Formula & System & Method & Remark & Result \\
\hline
OH/H-terminated Si₀.₅Ge₀.₅(100) (Si-OH and Ge-H on every dimer, alternating from side to side along the row) & tetrakis(dimethylamido)hafnium adsorbed on a full inhibitor layer of (dimethylamino)trimethylsilane (bound by SiMe3(NMe2) + H* → SiC3H9* + C2H7N; 3.3 per nm²), 1.22 nm² slab cell, gas phase at 10 Pa & transition-state theory on HSE06-D3(BJ)//r2SCAN+rVV10 & not checked against measurements; one random arrangement of the alloy; with estimated vibrations & log10 of the equilibrium fractional coverage by the intact molecule at 250 °C, ignoring reactions -10.1 \\
amorphous HfO₂ surface bearing 6.7 OH groups per nm² & tetrakis(dimethylamido)hafnium adsorbed on a full inhibitor layer of FC6H4NH2 (bound by FC6H4NH2 + OH* → C6H5NF* + H2O; 3.3 per nm²), less one molecule per cell,, A = 1.19 nm² per cell & transition-state theory on HSE06-D3(BJ)//r2SCAN+rVV10 & not checked against measurements; one patch of a glass that a learned potential made; with estimated vibrations & Arrhenius E_a for molecular desorption at 250 °C 1.19 eV; log10(k_des/s⁻¹) for molecular desorption at 150 °C 4.9; log10(k_des/s⁻¹) for molecular desorption at 250 °C 7.6; log10(k_des/s⁻¹) for molecular desorption at 350 °C 9.4 \\
TiN (100), bare & reaction [C2H5S2]* + MoCl5 → Cl* + [C2H5S2]MoCl4* at a full inhibitor layer of 1,2-ethanedithiol (bound by ethanedithiol → C2H5S2* + ½ H2; 3.4 per nm²), A = 1.78 nm² per cell & r2SCAN+rVV10 & not checked against measurements; its electronic state is in doubt; the adsorbed precursor is ionized, so this holds only at about one per cell; the reference layer relaxed to a lower form & barrier height measured from the adsorbed state 0.72 eV \\
amorphous-like RuO₂ layer on Ru(0001) with 3.8 surface OH per nm² (modelling Ru's native oxide) & HfCl4 adsorbed on a full inhibitor layer of 3-hexyne (bound by hexyne → C6H10*; 0.6 per nm²), 1.57 nm² slab cell, gas phase at 10 Pa & transition-state theory on rev-vdW-DF2//r2SCAN+rVV10 & not checked against measurements; its electronic state is in doubt; one patch of a glass that a learned potential made; with estimated vibrations & log10 of the equilibrium fractional coverage by the intact molecule at 250 °C, ignoring reactions 0.0 \\